Simulation summary

crystal, space group, system, functional, remark, E_surf with the bulk solid and H2 molecules as reference states [J/m²]
(101) Ge surface, No. 136, "slab thickness 9.7 Å, H-passivated", DFT (PBEsol), -, 0.263
(110) SnGe3 surface, No. 25, "slab thickness 7.1 Å, H-passivated", r2SCAN+SOC, doubtful: it includes the strain energy of another functional's geometry, 0.450
(110) SnGe2 surface, No. 74, "slab thickness 11.9 Å, H-passivated", DFT (PBEsol), -, 0.371
SiSn, Pmna, "(100) surface, 4.2 Å film, hydrogen-capped", r2SCAN meta-GGA, -, 0.230
(010) Sn2GeSi surface, No. 40, "slab thickness 12.1 Å, H-passivated", HSE06 hybrid DFT, doubtful: it includes the strain energy of another functional's geometry, 0.474
(010) Si surface, No. 12, "slab thickness 7.7 Å, H-passivated", PET-MAD-S 1.6 (machine-learned potential), -, 0.207
(010) GeSi5 surface, No. 13, "slab thickness 10.9 Å, H-passivated", BLYP, doubtful: it includes the strain energy of another functional's geometry, 0.450
(010) SiGe surface, No. 8, "slab thickness 7.9 Å, H-passivated", r2SCAN meta-GGA, -, 0.232
(10-11) Ge5Si surface, No. 189, "slab thickness 8.8 Å, H-passivated", SCAN, doubtful: it includes the strain energy of another functional's geometry, 0.410
(10-10) SnGe surface, No. 186, "slab thickness 7.5 Å, H-passivated", DFT (PBEsol), -, 0.362